First-principles data

## Ba4BiI5(100) surface (space group Immm), 7.7 Å film
GGA-PBEsol results
surface energy per unit area: 0.39 J/m²

## ordered Mg0.5Hg0.5Te(110) surface (space group I-42d), 9.1 Å film
HSE results
surface energy per unit area: 0.22 J/m²

## LaRhPdGa2(100) surface (space group P4/nmm), 4.3 Å film
PET-OMat-S (machine-learned potential) results
surface energy per unit area: 0.99 J/m²

## Y2Fe3Al(10-10) surface (space group P63/mmc), 13.4 Å film
HSE results
remark: doubtful: it includes the strain energy of another functional's geometry
surface energy per unit area: 0.97 J/m²

## aluminum oxide(010) surface (space group P21/c), 18.0 Å film
rigid-ion Morse (force field) results
surface energy per unit area: 1.99 J/m²
experimental value: Al2O3 (phase not stated): mean surface energy = 0.905 J/m² (polycrystal)

## Cd2HgSeTe2 (space group Cmc21), (010) surface, 7.8 Å film
GGA-PBEsol results
surface energy per unit area: 0.20 J/m²

## Ti3Pd3Ge2Si (space group P-62m), (10-10) surface, 5.7 Å film
r²SCAN results
surface energy per unit area: 2.07 J/m²

## Ta2Mo(110) surface (space group I4/mmm), 4.5 Å film
rMS-RPBEl results
remark: doubtful: it includes the strain energy of another functional's geometry
surface energy per unit area: 2.70 J/m²

## Ru3Ir2Ni(11-20) surface (space group P3m1), 4.0 Å film
HSE results
remark: doubtful: it includes the strain energy of another functional's geometry
surface energy per unit area: 3.17 J/m²

## GaAlSb2 (space group Pmn21), (100) surface, 17.3 Å film
MS1 results
remark: doubtful: it includes the strain energy of another functional's geometry
surface energy per unit area: 0.55 J/m²

## WPt3Cu2(101) surface (space group P4/mmm), 5.4 Å film
PET-OMat-S (machine-learned potential) results
surface energy per unit area: 1.79 J/m²

## LaRhGe (space group I41md), (110) surface, 4.6 Å film
BEEF-vdW results
remark: doubtful: it includes the strain energy of another functional's geometry
surface energy per unit area: 1.02 J/m²

## Ca4AgCuN2(010) surface (space group Amm2), 7.0 Å film
optB88-vdW results
remark: doubtful: it includes the strain energy of another functional's geometry
surface energy per unit area: 1.19 J/m²

## LiNbO3-type magnesium metastannate(11-20) surface, 5.3 Å film
DFT-LDA results
remark: doubtful: it includes the strain energy of another functional's geometry
surface energy per unit area: 1.82 J/m²

## NbRh(101) surface (space group P4/mmm), 9.1 Å film
DFT-LDA results
remark: doubtful: it includes the strain energy of another functional's geometry
surface energy per unit area: 2.59 J/m²

## MgCu2SiSSe3(010) surface (space group Cm), 7.9 Å film
GGA-PBEsol results
surface energy per unit area: 0.57 J/m²